Calculations on orthorhombic SnRh5 (Cmmm) with PBEsol yield a density of states within about 0.2 eV of the Fermi level of 1.207 states/eV per atom, a shear modulus (Hill average) of 108.5 GPa, a Young's modulus (Hill average) of 284.2 GPa, a Poisson's ratio (Hill average) of 0.310, a longitudinal speed of sound in a polycrystal of 5.696 km/s and a transverse speed of sound in a polycrystal of 2.987 km/s.

Calculations on KNaMnH6 (F-43m) with DD-r2SCANH yield a net moment of 0.33 μB/atom.

With HSE06, we obtain for a (001) slab of cubic Bi5Se8 (F-43m) (d_slab = 17.9 Å) a theoretical band gap of 0.00 eV.

With LDA, we obtain for orthorhombic selenium (P212121) a theoretical widest gap near the Fermi level of 1.313 eV and a theoretical gap between filled and empty levels of 1.313 eV. As measured, Se (hexagonal tellurium structure) has a band gap of 1.8 eV (298 K).